{"formula": "N₂H₄ on an amorphous SiO₂ film surface with [OH] = 4.1 nm⁻²", "case": "0.69 intact molecules per nm²", "xc": "rev-vdW-DF2//r2SCAN+rVV10", "remark": "the same calculation in r2SCAN+rVV10 missed its lab check; one small patch, and a learned potential made the glass; the surface is metastable, as it has a lower form", "adsorption energy (negative if bound) [eV]": -1.10}
{"formula": "ZnGaInO₄", "sg": "P2/m", "case": "sulfur dopant on an oxygen site, Ga and Zn ordered in rows, charge +1, spin 1/2, on the O site with 2 Ga and 2 Zn at a mean 2.03 Å, about Cs symmetry, nucleus: O with 2 Ga at 1.89 Å and 1 Zn at 2.02 Å, 2.92 Å from the atom with the most spin", "xc": "r2SCAN on HSE06 geometries", "remark": "this charge is never the stable one", "quadrupole coupling eQVzz/h of ¹⁷O [MHz]": 6.18, "net spin on the atom (in its Voronoi cell) [electrons]": 0.037}
{"formula": "iron atom replacing tungsten in a free-standing 2H-WS₂ monolayer", "xc": "HSE06", "remark": "such sites, shapes and spins missed their lab check", "distance from the Fe atom to its nearest neighbour, S (charge +1) [Å]": 2.32, "Bader charge of the Fe atom (charge +1) [e]": 0.96, "distance from the Fe atom to its nearest neighbour, S (charge 0) [Å]": 2.43, "Bader charge of the Fe atom (charge 0) [e]": 1.12, "net spin moment (charge -1) [μB]": 3, "distance from the Fe atom to its nearest neighbour, S (charge -1) [Å]": 2.43}
{"formula": "hcp Ru(0001) / L12 Al3Lu(111) junction", "case": "layers listed bottom to top, 13:3 commensurate supercell, up to 2.3% strain, close-packed directions misaligned by 16° between successive crystals", "xc": "r²SCAN", "remark": "an idealized interface", "interlayer spacing (between the lower Ru and the upper Al3Lu) [Å]": 2.22, "shortest Ru-Al distance (between the lower Ru and the upper Al3Lu) [Å]": 2.43, "shortest Ru-Lu distance (between the lower Ru and the upper Al3Lu) [Å]": 2.56}
{"formula": "Zr surface vacancy on CrB-structured ZrSi(001) with mixed Si–Zr termination", "case": "ideal bulk termination", "xc": "RPBE", "remark": "the same calculation in r2SCAN missed its lab check on pure metals' adatoms; a lower path may exist; uses lower magnetic states in which it wasn't relaxed; this ideal face wouldn't be stable in equilibrium", "migration barrier (across [100]) [eV]": 3.64, "activation energy of diffusion, formation plus migration (across [100], stoichiometric crystal at 300 °C) [eV]": 4.20}
{"formula": "aqueous conversion of [Bi(C2H3O2)(H2O)6]²⁺ (dodecahedral, singlet, ligand bound by 2 carboxyl O) to [Bi(C2H3O2)(H2O)5]²⁺ (capped trigonal prismatic, singlet, ligand bound by 2 carboxyl O)", "case": "balanced by liquid water; ligand, in any protonation state: acetate", "xc": "ωB97M-V/SMD//B3LYP-D4 with no outer waters", "remark": "not checked against measurements", "standard Gibbs energy change at 25 °C [kJ/mol]": 0.6}
{"formula": "(N₂)_Te in free-standing monolayer 2H-MoTe₂", "xc": "r2SCAN+rVV10", "remark": "a lower bound, as the guest's own compounds aren't counted; not checked against measurements", "formation energy when neutral (Mo-rich, with N from N2 gas) [eV]": 2.09, "formation energy when neutral (Te-rich, with N from N2 gas) [eV]": 2.42}
{"formula": "H interstitial defect in amorphous Ga₂O₃", "case": "H attached to Ga at a distance of 1.52 Å, q = -1, no O closer to H than the one at 2.39 Å", "xc": "r²SCAN", "remark": "a learned potential made the glass; this method's wavenumbers just missed their lab check", "highest harmonic wavenumber of H [cm-1]": 2089, "Bader charge of H [e]": -0.34}
{"formula": "CH₃N(C)CH₂CN(CH)CH₃* → CH₃N(C)CH₂C* + CH₃NCH* on Ni(111)", "xc": "RPBE//rev-vdW-DF2", "activation barrier from the adsorbed reactant [eV]": 0.53}
{"formula": "O substituting for N in a TiN(111)/monoclinic HfO₂(001)/TiN(111) stack", "case": "N = 6.3×10¹³ cm⁻², inside the electrode at 3.5 Å from interface 1, first shell of 6 Ti", "xc": "LAK", "remark": "one site in one model; only its sign was checked against measurements", "shift of the electron barrier (positive if the effective work function rises) [eV]": -0.01}
{"formula": "Al(CH₃)₂I* → Al(CH₃)I* + CH₃* on Cu(111)", "xc": "rev-vdW-DF2", "Al-C distance in the transition state (breaking bond) [Å]": 3.03, "magnitude of the transition state's imaginary frequency (rigid slab) [cm-1]": 39, "net Bader charge on the adsorbate in the transition state [e]": 0.30, "zero-point correction to the forward barrier [eV]": -0.02}
{"formula": "reaction Al(CH3CH(CH2)CH3)(N(CH3)2)* → Al(CH3CH(CH2)CH3)* + N(CH3)2* on Al/Sc-terminated Al3Sc(111)", "xc": "RPBE//rev-vdW-DF2", "activation barrier from the adsorbed reactant [eV]": 0.64}
{"formula": "freestanding ZrO₂ thin film with (111) surfaces and 5 cation layers derived from the cubic P4̄3m structure", "case": "each surface carrying 4 added H₂O per 45 Å²", "xc": "r2SCAN on r2SCAN+rVV10 geometries", "remark": "the same calculation in r2SCAN+rVV10 missed its lab check; the film left that phase as it relaxed, and what it became depends on the search; the bare film was held to its symmetry", "energy change from the bare film (per H2O taken up, negative if favorable) [eV]": -1.109}
{"formula": "phenol adsorbed on hydroxylated anatase TiO2(001), with 4.7 terminal OH per nm²", "case": "0.78 intact molecules per nm²", "xc": "RPBE-D3//r2SCAN+rVV10", "remark": "not checked against measurements; the real surface's reconstruction is left out", "adsorption energy (negative if bound) [eV]": -0.93}
{"formula": "reaction RuF₂(CO)₂(g) → RuF₂(CO)(g) + CO(g)", "xc": "B2GP-PLYP-D3(BJ)//ωB97X-D3(BJ)", "remark": "not checked against measurements; a ground state's spin is unsure", "bond dissociation energy at 0 K [eV]": 1.49}
{"formula": "Pca21-phase Hf₀.₅Zr₀.₅O₂ doped with 6.25% La and 3.12% Ge (cation-site basis) and containing 1.56% compensating O vacancies (O-site basis)", "case": "fully relaxed, one Zr₁₅Hf₁₄La₂GeO₆₃ special quasirandom structure (SQS), single-domain, x_1 along the long axis and x_3 along P, with P referenced to fluorite", "xc": "PBEsol", "remark": "not checked against measurements", "elastic constant C11 [GPa]": 317, "elastic constant C22 [GPa]": 356, "elastic constant C33 [GPa]": 356, "elastic constant C23 [GPa]": 127, "elastic constant C13 [GPa]": 113, "elastic constant C12 [GPa]": 132}
{"formula": "reaction Al(N(CH3)2)(CH3)* → Al(CH3)* + N(CH3)2* on W(110)", "xc": "harmonic transition-state theory on rev-vdW-DF2", "remark": "this method missed its lab check on barriers", "log10 of the forward rate constant in s⁻¹ (200 °C)": 9.5, "log10 of the forward rate constant in s⁻¹ (300 °C)": 10.1, "log10 of the forward rate constant in s⁻¹ (400 °C)": 10.4, "log10 of the backward rate constant in s⁻¹ (300 °C, per site at unit coverages)": 7.4}
{"formula": "aqueous Y(OH)₂(H₂O)-OY(OH)₂(H₂O) + H₂O₂ reaction (Y–O cleaved, etchant O–O bond preserved, Y₂O₃ cluster model)", "case": "3 extra explicit H2O, [etchant] = 1 M, incoming ligand coordinates to the metal first", "xc": "PBE0-D3(BJ)/SMD//B3LYP-D4", "remark": "this method missed its lab check; the metal has fewer neighbors than in many solids, so may react far more easily than its film; the metal may hold too few waters; ωB97M-V's barriers on metals are below measured ones; forms with a further bridge, which can be much lower, were left out", "Gibbs energy barrier at 25 °C (largest rise from the reactants or any minimum reached first) [kJ/mol]": 43.7, "log10 of the Eyring rate per bond in s⁻¹ (25 °C, 1 mol/L of etchant)": 5.1}
{"formula": "O vacancy in the vicinity of the a-InGa₃Zn₂O₈/a-Al₂O₃ interface", "case": "0.3 Å into the amorphous InGa3Zn2O8 from interface 1, total charge 0, reaction: the O vacancy + H2 → 2 H on its cations", "xc": "RPBE + transition-state theory with a kT/h prefactor", "remark": "one path at one site in one model; the products have a lower arrangement; not checked against measurements", "log10 of the zero-point-corrected reverse rate per second (at 125 °C)": 6.9, "log10 of the zero-point-corrected reverse rate per second (at 400 °C)": 9.6}
{"formula": "Ag on free-standing pristine graphene under +2% biaxial strain (tensile)", "case": "at its adsorption site", "xc": "r2SCAN+rVV10", "Bader charge of Ag [e]": 0.02, "Hirshfeld moment of Ag [μB]": 0.85, "net spin moment [μB]": 1, "shortest Ag-C distance [Å]": 2.69}
{"formula": "Al(C2H5)2(EtCp) adsorbed on Al/Ni-terminated NiAl(110)", "xc": "detailed balance with unit sticking on optB88-vdW//rev-vdW-DF2", "remark": "the same calculation in rev-vdW-DF2 missed its lab check on binding energies; a bond is so stretched that an adsorbate may be little more than its pieces; some starts fell apart, so it may be short-lived", "log10 of the desorption rate constant in s⁻¹ (200 °C)": 5.2, "log10 of the desorption rate constant in s⁻¹ (300 °C)": 7.6, "log10 of the desorption rate constant in s⁻¹ (400 °C)": 9.3}
{"formula": "amorphous oxide of In and Zn in the atomic ratio 1:3", "case": "O atom (bonded to 1 In and 3 Zn at 1.88 to 2.19 Å), quenched structure 4, no defects", "xc": "HSE06 on r2SCAN geometries", "remark": "such values missed their lab check; a learned potential made the glass", "quadrupole coupling C_Q of ¹⁷O [MHz]": 3.00}
{"formula": "isolated slab with 6 metal-atom layers built from bulk P21/c Hf₀.₅Zr₀.₅O₂ in the (1̄11) orientation", "case": "Hf and Zr in alternate planes, bare, doped with 1 Ti for Hf per 44 Å² cell, dopants in the second cation layer", "xc": "one-shot HSE06 on r2SCAN+rVV10 orbitals and geometries", "remark": "not checked against measurements", "solution energy (taking up rutile TiO2 and giving off monoclinic HfO2) [eV per Ti]": 0.419}
{"formula": "defect complex V_O + 2 H near the heterointerface of an amorphous HfO₂ film on amorphous InGaZn₄O₇", "case": "a-InGaZn₄O₇ side of interface 2, d = 0.9 Å", "xc": "r²SCAN", "remark": "one site in one model; not checked against measurements", "binding energy (positive if bound) relative to 2 free H atoms (charge 0 before and after) [eV]": 4.32}
{"formula": "amorphous Zr₆₁Ni₃₉ with one Zr atom replaced by Al", "case": "site-averaged", "xc": "r²SCAN", "remark": "not checked against measurements; a learned potential made the glass; only 2 sites gave a value", "substitution energy (against bulk Al and bulk Zr) [eV]": -0.62}
{"formula": "dissociative electron capture by gaseous SiH₂Cl to give SiHCl⁻ and atomic hydrogen", "xc": "PBE0-D3(BJ)//ωB97X-D3(BJ)", "remark": "not checked against measurements", "thermochemical threshold energy at 0 K [eV]": 1.30}
{"formula": "stepped H-terminated 4H-SiC(0001) surface with bilayer-high steps", "case": "reaction SiCl2(g) + H* → SiHCl2* (insertion in a surface bond) at a surface C atom at a step's edge, lateral cell area of 2.62 nm²", "xc": "r2SCAN+rVV10", "zero-point correction to the activation barrier (from the adsorbed state) [eV]": -0.09, "zero-point correction to the transition-state energy (relative to the separated reactants) [eV]": -0.07, "zero-point correction to the adsorption energy before reaction [eV]": 0.02, "zero-point correction to the reaction energy (from the separated reactants to the product) [eV]": 0.02}
{"formula": "In₂Ca", "sg": "P6₃/mmc", "case": "r2SCAN-optimized geometry", "xc": "r2SCAN + Boltzmann transport with a constant mean free path", "remark": "not checked against measurements", "transverse orbital magnetoresistance Δρ/ρ (averaged over three axes, with field times mean free path at 100 T nm) [%]": 1.7, "transverse orbital magnetoresistance Δρ/ρ (averaged over three axes, with field times mean free path at 1000 T nm) [%]": 94, "longitudinal orbital magnetoresistance Δρ/ρ (averaged over three axes, with field times mean free path at 100 T nm) [%]": 0.26, "longitudinal orbital magnetoresistance Δρ/ρ (averaged over three axes, with field times mean free path at 1000 T nm) [%]": 5.2}
{"formula": "layered hexagonal phase of AlN with germanium on 6.25% of the cation sites and a compensating cation-vacancy concentration of 2.08% of those sites, constrained to stay flat", "case": "no applied stress, one SQS realization with cell contents Al₄₄Ge₃N₄₈", "xc": "LDA", "remark": "not checked against measurements", "energy relative to the wurtzite phase [meV per formula unit]": 187.6}
{"formula": "MoIr3", "sg": "P63/mmc", "xc": "LAK", "remark": "not checked against measurements", "ballistic conductance per area (across the (0001) plane) [×10¹⁵ S/m²]": 0.761, "ballistic conductance per area (across the (10-10) plane) [×10¹⁵ S/m²]": 0.752, "ballistic conductance per area (across the (11-20) plane) [×10¹⁵ S/m²]": 0.747, "ballistic conductance per area (across the (10-11) plane) [×10¹⁵ S/m²]": 0.845, "ballistic conductance per area (mean over all planes) [×10¹⁵ S/m²]": 0.804}
{"formula": "gaseous Fe(CO)2(NO)⁺", "case": "triplet, cation of: dicarbonyl(nitrosyl)iron", "xc": "ωB97X-D3(BJ)", "Hirshfeld charge on the Fe atom [e]": 0.43, "Hirshfeld charge on each carbonyl ligand [e]": 0.24, "Hirshfeld charge on the nitrosyl ligand [e]": 0.10, "Hirshfeld spin population on the Fe atom": 2.91, "Hirshfeld spin population on each carbonyl ligand": 0.03, "Hirshfeld spin population on the nitrosyl ligand": -0.98}
{"formula": "HfZrO4", "sg": "Pc", "case": "vacancy of O next to a vacancy of O, polar orthorhombic phase, Hf and Zr in alternate (001) planes, charge -1, spin 1/2, on the O site with 2 Hf and 2 Zr at a mean 2.19 Å and the O site with 2 Hf and 2 Zr at a mean 2.19 Å, about C1 symmetry, nucleus: Hf with 7 O at 2.04 to 2.26 Å, 3.5 Å from the atom with the most spin", "xc": "r2SCAN on HSE06 geometries", "remark": "this charge is never the stable one", "net spin on the atom (in its Voronoi cell) [electrons]": 0.011}